Simulation summary

($\bar{1}$11)-oriented monoclinic HfO$_2$ after surface hydroxylation (2.3 × 10¹⁴ terminal and 2.3 × 10¹⁴ bridging OH groups/cm²), N atom (in C4H12HfN2; bonded to 2 C and Hf, and to Hf of the surface) of the adsorbed product of the step O-H* + O-Hf(NMe2)3* → (O)2Hf(NMe2)2* + HNMe2 (earlier: Hf(NMe2)4 binds at O-H and loses NMe2 as HNMe2), adsorption density 0.76 nm⁻² by r2SCAN+rVV10 (remark: the product may have lower forms) => distance from N to its nearest bonded C neighbour 1.46 Å, largest bonded N–C distance 1.47 Å, N-Hf bond distance 2.24 Å, N–Hf(surf) bond length 2.32 Å, height relative to the topmost heavy atom of the surface before adsorption 0.7 Å
amorphous SiO$_2$ with 4.1 OH groups/nm², N atom (in C6H14NSi; bonded to 2 C and Si; accepting an H bond from O) of the adsorbed product of the step O-H* + SiMe3(NC4H8) → O-SiMe2(NC4H8)* + CH4, adsorption density 0.69 nm⁻² by r2SCAN+rVV10 (remark: one small patch, and a learned potential made the glass; the surface is metastable, as it has a lower form; the product may have lower forms) => distance from N to its nearest bonded C neighbour 1.49 Å, largest bonded N–C distance 1.50 Å, N-Si bond distance 1.76 Å, H···A contact length of the accepted hydrogen bond (D = O) 1.60 Å, height relative to the topmost heavy atom of the surface before adsorption 0.3 Å
Ru(0001)-(1×1)-H with H in all fcc hollows, N atom (in C11H24HfN3, which has no bond to the surface; bonded to 2 C and Hf; one of 2 alike) of reacted HfCp(NMe2)3 (turned into C11H24HfN3 (with H from the slab, with no bond to the surface)), adsorption density 0.99 nm⁻² by r2SCAN+rVV10 (remark: other products may be lower) => distance from N to its nearest bonded C neighbour 1.45 Å, largest bonded N–C distance 1.46 Å, N-Hf bond distance 1.99 Å, height relative to the topmost heavy atom of the surface before adsorption 4.1 Å